Computed values

A surface Rh atom (bonded to 9 Rh, and to Ta of the adsorbate; 0.2 Å above the adsorbate-free surface's top heavy atom) beside reacted Ta(NMe2)5 (split into C8H24N4Ta (on Rh) and C2H6N (on Rh)) on adsorbate-free Rh(111) (areal coverage of 1.01 per square nanometer) was studied in r2SCAN ΔSCF on r2SCAN+rVV10 geometries (remark: its lab check passed, but had no case like this; other products may be lower), where its rhodium 3d5/2 electron binding energy below the Fermi level after calibration against a single experimental peak equals 307.15 eV, its XPS chemical shift of Rh 3d5/2 from the substrate component equals -0.07 eV, its Rh 3d5/2 XPS shift due to initial-state effects, measured from the substrate's own peak equals -0.37 eV and its Rh 3d5/2 core-level shift from the substrate line (final-state part only) equals 0.30 eV.